When cubic TiN(100) grown on orthorhombic TcP3(100) is calculated with r²SCAN+rVV10 (remark: this method failed a lab check: work of separation), the separation work is 1.35 J/m^2.

When Sn(100) on a V-terminated V2AlC(0001) substrate is calculated with r²SCAN+rVV10, the ideal work of separation (W_sep) is 3.48 J/m^2, the interfacial work of adhesion (bounded above by 2γ of the metal) is 1.19 J/m^2, the contact angle θ is 0 ° and the separation between the metal and substrate slabs is 2.24 Å.

When cubic GeTe(111) grown on trigonal CaZn2P2(0001) is calculated with r²SCAN+rVV10, the separation work is 0.569 J/m^2, the shortest interfacial contact distance is 2.51 Å and the interface dipole (ID) is -0.376 eV.

We ran r²SCAN+rVV10 on P-3m1 Sb2Te(0001) on I4/mmm Bi2O2Te(101) (remark: this method failed a lab check: work of separation) and found that its separation work is 0.351 J/m^2.

We ran r²SCAN+rVV10 on cubic ScPdSb(100) grown on tetragonal LaOCl(001) and found that its separation work is 0.406 J/m^2, its shortest interfacial contact distance is 2.62 Å and its interface dipole (ID) is 0.584 eV.

When P21/c MoO2(100) on Immm Li2PdO2(001) is calculated with r²SCAN+rVV10 (remark: this method failed a lab check: work of separation), the separation work is 1.30 J/m^2.

We ran r²SCAN+rVV10 on cubic Ge(100) grown on tetragonal Cu2WS4(001) and found that its separation work is 0.588 J/m^2, its shortest interfacial contact distance is 2.41 Å and its interface dipole (ID) is -0.178 eV.

We ran r²SCAN+rVV10 on hexagonal GaN(11-20) grown on orthorhombic Sb2S3(100) and found that its separation work is 0.554 J/m^2, its shortest interfacial contact distance is 2.35 Å and its interface dipole (ID) is -0.141 eV.

When tetragonal LaOBr(001) grown on cubic Ge(100) is calculated with r²SCAN+rVV10, the separation work is 0.316 J/m^2, the shortest interfacial contact distance is 3.64 Å and the interface dipole (ID) is 0.526 eV.

When Cmc21 MoP2(010) on Cmcm Nb2B3(010) is calculated with r²SCAN+rVV10, the separation work is 3.19 J/m^2, the shortest interfacial contact distance is 2.34 Å and the work function of MoP2 minus that of Nb2B3 is 0.771 eV.

When monoclinic Bi2In4S9(101) grown on trigonal ThCu2P2(0001) is calculated with r²SCAN+rVV10, the separation work is 0.562 J/m^2, the shortest interfacial contact distance is 2.37 Å and the interface dipole (ID) is -0.989 eV.

We ran r²SCAN+rVV10 on cubic LaB6(111) grown on trigonal BaMg2As2(0001) (remark: this method failed a lab check: work of separation) and found that its separation work is 0.797 J/m^2.

When I-42m Cu2CdSiTe4(001) on Fm-3m LiF(100) is calculated with r²SCAN+rVV10, the separation work is 0.244 J/m^2, the shortest interfacial contact distance is 2.61 Å and the interface dipole (ID) is 0.582 eV.

When hexagonal SrAg5(0001) grown on hexagonal ZrB2(0001) is calculated with r²SCAN+rVV10, the separation work is 3.73 J/m^2, the shortest interfacial contact distance is 2.55 Å and the work function of SrAg5 minus that of ZrB2 is -2.37 eV.

We ran r²SCAN+rVV10 on orthorhombic Cu3Sn(001) grown on rhombohedral Sb(0001), lattice match 2 and found that its separation work is 0.720 J/m^2, its shortest interfacial contact distance is 2.60 Å and its work function of Cu3Sn minus that of Sb is 0.337 eV.

When tetragonal LaOBr(001) grown on tetragonal Ba2ZrO4(001) is calculated with r²SCAN+rVV10, the separation work is 0.335 J/m^2, the shortest interfacial contact distance is 3.38 Å and the interface dipole (ID) is 0.246 eV.

We ran r²SCAN+rVV10 on tetragonal TiAl3(001) grown on sodalite-type Ca4Al6O13(100) (remark: this method failed a lab check: work of separation) and found that its separation work is 0.732 J/m^2.

We ran r²SCAN+rVV10 on Fm-3m Al(110) on P-31m Li2ZrF6(10-10) (remark: this method failed a lab check: work of separation) and found that its separation work is 0.219 J/m^2.

When trigonal HfS2(0001) grown on vacancy-ordered double perovskite Cs2ZrCl6(111) is calculated with r²SCAN+rVV10, the separation work is 0.257 J/m^2, the shortest interfacial contact distance is 3.71 Å and the interface dipole (ID) is 0.174 eV.

We ran r²SCAN+rVV10 on hexagonal YCu5(10-10) grown on rhombohedral CaPtF6(01-12) (remark: this method failed a lab check: work of separation) and found that its separation work is 4.94 J/m^2.

When hexagonal Zr(0001) grown on trigonal TiTe2(0001) is calculated with r²SCAN+rVV10, the separation work is 1.90 J/m^2, the shortest interfacial contact distance is 2.85 Å and the work function of Zr minus that of TiTe2 is -0.651 eV.

When orthorhombic Ti9Se2(010) grown on fcc Cu(111), lattice match 3 is calculated with r²SCAN+rVV10, the separation work is 2.36 J/m^2, the shortest interfacial contact distance is 2.39 Å and the work function of Ti9Se2 minus that of Cu is -0.911 eV.

When cubic ZnS(110) grown on rhombohedral Bi2Te2Se(0001) is calculated with r²SCAN+rVV10, the separation work is 0.255 J/m^2, the shortest interfacial contact distance is 3.30 Å and the interface dipole (ID) is 0.297 eV.

We ran r²SCAN+rVV10 on Na(110) on ZrN(110) (rock salt structure) and found that its ideal work of separation (W_sep) is 1.43 J/m^2, its interfacial work of adhesion (bounded above by 2γ of the metal) is 0.526 J/m^2, its contact angle θ is 0 ° and its separation between the metal and substrate slabs is 2.14 Å.